Computed values

When hexagonal MnPdGe(10$\bar{1}$0) [P$\bar{6}$2m] (10.0 Å film) is calculated with PBE, the work function is 4.46 eV.
When cubic TlCl(001) [Fm$\bar{3}$m] (13.1 Å film) is calculated with PBE0@PBE, the electron affinity is 1.99 eV.
When rock-salt TlI(110) (12.6 Å film) is calculated with PBE, the mean distance to the nearest neighbour is 3.451 Å, the distance between the film's outermost nuclei is 9.932 Å and the shortest distance between two atoms is 3.403 Å.
We ran PBE+D3 on hexagonal ZnS(11$\bar{2}$0) (7.6 Å film) (remark: doubtful: it includes the strain energy of another functional's geometry) and found that its surface energy is 0.73 J/m².
We ran PBE on rhombohedral InGa$_3$Sb$_4$ [R3m] and found that its calculated band gap is 0.00 eV. Experimentally, Ga0.75In0.25Sb (alloy, F-43m) has a band gap of 0.5 eV (polycrystal, 300 K, electrical and optical).
When a two-dimensional crystal of WReS$_4$ is calculated with SCAN, the work function is 4.46 eV.
We ran PET-MAD-S 1.6 (machine-learned potential) on hexagonal CuS(0001) (13.5 Å film) and found that its surface energy is 0.69 J/m².
We ran vdW-DF-cx on a neutral O vacancy (site 4 of 6) in Ga3AlO6 [Cm] (30-atom cell, from the pure elements) (remark: doubtful: it includes the strain energy of another functional's geometry) and found that its formation energy is 5.04 eV.
We ran PBE on tetragonal Fe$_3$PtPd$_2$(110) [P4/mmm] (3.8 Å film) and found that its surface energy is 1.84 J/m².
When hexagonal Mo$_3$InTe$_3$(0001) [P6$_3$/m] (11.5 Å film) is calculated with PET-OMAD-S (machine-learned potential), the surface energy is 0.87 J/m².
When orthorhombic AgCuS(010) [Pnma] (4.0 Å film) is calculated with PBEsol, the ionization energy is 5.37 eV.
When the $\mathrm{V_{Se}}$ (q = 0) defect in hexagonal Sr$_3$SeTe$_2$ [P$\bar{6}$m2] (24-atom cell) is calculated with LDA, the net spin moment of the cell is 0.000 μB and the largest spin moment on one atom is 0.000 μB.